First-principles data

Within PET-OMat-S (machine-learned potential), ScInAl2N4 (space group P2/m) (+2% biaxial strain in the (001) plane) is found to have a strain energy Es of 11.94 meV per atom and a mean in-plane stress σ∥ (positive = tensile) of 8.857 GPa.